First-principles data

Calculations on KFeSiO4 [P6_3, #173] with r2SCAN+U yield a calculated minimum direct band gap of 3.45 eV.
With r2SCAN, we obtain for MgVO2 [P-1, #2] (spin-restricted) a density of 4.93 g cm⁻³ and an E_coh of 5.42 eV per atom.
Calculations on Ba2CaIrO6 [Fm-3m, #225] with PBE yield a B_0 of 111 GPa.
With HSE06, we obtain for Cs2AgF6 [I4/mmm, #139] a calculated bandgap of 2.3 eV.